First-principles data

r2SCAN meta-GGA run on orthorhombic Ca3Mg2Ag (space group Cmmm) finished: lightness in the CIE L*a*b* color space = 80, a* = 6, color parameter b* = 0.00, C*_ab = 6
r2SCAN meta-GGA run on orthorhombic Sc2GaGe2 (space group Immm) finished: lightness in the CIE L*a*b* color space = 78, a* = 2, color parameter b* = 2, C*_ab = 3
r2SCAN meta-GGA run on orthorhombic DyAsSe (space group Pnma) finished: lightness in the CIE L*a*b* color space = 72, a* = -2, color parameter b* = 11, C*_ab = 12
r2SCAN meta-GGA run on monoclinic Au2Ga (space group P21/m) finished: lightness in the CIE L*a*b* color space = 85, a* = 0.00, color parameter b* = 1, C*_ab = 1
r2SCAN meta-GGA run on HfTiMn2 (space group Fm-3m) finished: lightness in the CIE L*a*b* color space = 67, a* = -1, color parameter b* = -3, C*_ab = 4
r2SCAN meta-GGA run on monoclinic La3Pt8Ge3 (space group C2/m) finished: lightness in the CIE L*a*b* color space = 75, a* = 2, color parameter b* = 2, C*_ab = 3
r2SCAN meta-GGA run on tetragonal Fe2MnAl (space group P4mm) finished: lightness in the CIE L*a*b* color space = 79, a* = -1, color parameter b* = 2, C*_ab = 2
r2SCAN meta-GGA run on Mg4Pt2Cu (space group R-3m) finished: lightness in the CIE L*a*b* color space = 88, a* = 0.00, color parameter b* = 8, C*_ab = 8
r2SCAN meta-GGA run on tetragonal ScZr2AlN (space group P4/mmm) finished: lightness in the CIE L*a*b* color space = 77, a* = -4, color parameter b* = -5, C*_ab = 7
r2SCAN meta-GGA run on tetragonal NbNi2Zn (space group P4/mmm) finished: lightness in the CIE L*a*b* color space = 81, a* = 0.00, color parameter b* = 14, C*_ab = 14
r2SCAN meta-GGA run on NiCu2P (space group R3m) finished: lightness in the CIE L*a*b* color space = 77, a* = 5, color parameter b* = 7, C*_ab = 9
r2SCAN meta-GGA run on Mg4AuSn3 (space group P4/mmm) finished: lightness in the CIE L*a*b* color space = 91, a* = 3, color parameter b* = 1, C*_ab = 3
r2SCAN meta-GGA run on orthorhombic SmRhZn (space group Pnma) finished: lightness in the CIE L*a*b* color space = 79, a* = -1, color parameter b* = 0.00, C*_ab = 1
r2SCAN+rVV10 run on monoclinic Sr2Y3Te6 (space group C2/m) finished: lightness in the CIE L*a*b* color space = 56, a* = -1, color parameter b* = -13, C*_ab = 13
r2SCAN meta-GGA run on Ti6MoRu5 (space group Immm) finished: lightness in the CIE L*a*b* color space = 83, a* = -2, color parameter b* = 2, C*_ab = 3
r2SCAN meta-GGA run on monoclinic Y2Rh2Sn3 (space group C2/m) finished: lightness in the CIE L*a*b* color space = 75, a* = 1, color parameter b* = 2, C*_ab = 2
r2SCAN meta-GGA run on VIr4Ga3 (space group I4/mmm) finished: lightness in the CIE L*a*b* color space = 82, a* = -1, color parameter b* = 3, C*_ab = 4
r2SCAN meta-GGA run on orthorhombic LaAuAl (space group Imm2) finished: lightness in the CIE L*a*b* color space = 77, a* = -1, color parameter b* = -1, C*_ab = 1
r2SCAN meta-GGA run on hexagonal close-packed Zr finished: lightness in the CIE L*a*b* color space = 84, a* = -2, color parameter b* = 2, C*_ab = 3
r2SCAN meta-GGA run on tetragonal Ta4CuSi (space group I422) finished: lightness in the CIE L*a*b* color space = 76, a* = 1, color parameter b* = -2, C*_ab = 2
r2SCAN meta-GGA run on tetragonal Rh3Ir2Pd (space group P4/mmm) finished: lightness in the CIE L*a*b* color space = 92, a* = -1, color parameter b* = 3, C*_ab = 3
r2SCAN meta-GGA run on cubic Fe15Ni (space group Pm-3m) finished: lightness in the CIE L*a*b* color space = 78, a* = -1, color parameter b* = 4, C*_ab = 4
r2SCAN meta-GGA run on CrB-type PrNi finished: lightness in the CIE L*a*b* color space = 82, a* = -2, color parameter b* = 0.00, C*_ab = 2
r2SCAN meta-GGA run on tetragonal ordered Zr0.5Ti1.5As (space group I4mm) finished: lightness in the CIE L*a*b* color space = 76, a* = 2, color parameter b* = 4, C*_ab = 5